Simulation summary

[binary-encounter-Bethe (BEB) theory on G0W0 levels//ωB97X-D3(BJ)] gaseous InH3(C2H4), name: (ethylene)trihydridoindium (remark: not checked against measurements): total electron-impact ionization cross section at 100 eV = 10.9 Å², total electron-impact ionization cross section at 200 eV = 8.68 Å², total electron-impact ionization cross section at 500 eV = 5.20 Å², total electron-impact ionization cross section at 1000 eV = 3.20 Å²
[binary-encounter-Bethe (BEB) theory on G0W0 levels//ωB97X-D3(BJ)] gaseous ScBr3, name: scandium tribromide (remark: not checked against measurements): total electron-impact ionization cross section at 100 eV = 15.1 Å², total electron-impact ionization cross section at 200 eV = 11.3 Å², total electron-impact ionization cross section at 500 eV = 6.38 Å², total electron-impact ionization cross section at 1000 eV = 3.80 Å²
[binary-encounter-Bethe (BEB) theory on Hartree-Fock orbitals with an ωB97M-V threshold] gaseous TiCl3(hfac), name: trichloro(hexafluoroacetylacetonato)titanium (remark: not checked against measurements): total electron-impact ionization cross section at 100 eV = 25.3 Å², total electron-impact ionization cross section at 200 eV = 22.0 Å², total electron-impact ionization cross section at 500 eV = 13.9 Å², total electron-impact ionization cross section at 1000 eV = 8.72 Å²
[binary-encounter-Bethe (BEB) theory on G0W0 levels//ωB97X-D3(BJ)] gaseous GaMe2Cl, name: chlorodimethylgallium (remark: not checked against measurements): total electron-impact ionization cross section at 100 eV = 12.5 Å², total electron-impact ionization cross section at 200 eV = 9.96 Å², total electron-impact ionization cross section at 500 eV = 6.02 Å², total electron-impact ionization cross section at 1000 eV = 3.74 Å²
[binary-encounter-Bethe (BEB) theory on G0W0 levels//ωB97X-D3(BJ)] gaseous WF6(PMe3), name: hexafluoro(trimethylphosphine)tungsten (remark: not checked against measurements): total electron-impact ionization cross section at 100 eV = 23.3 Å², total electron-impact ionization cross section at 200 eV = 20.1 Å², total electron-impact ionization cross section at 500 eV = 12.7 Å², total electron-impact ionization cross section at 1000 eV = 7.92 Å²
[binary-encounter-Bethe (BEB) theory on G0W0 levels//ωB97X-D3(BJ)] gaseous AuBr3, name: gold tribromide (remark: not checked against measurements): total electron-impact ionization cross section at 100 eV = 17.5 Å², total electron-impact ionization cross section at 200 eV = 13.5 Å², total electron-impact ionization cross section at 500 eV = 7.78 Å², total electron-impact ionization cross section at 1000 eV = 4.68 Å²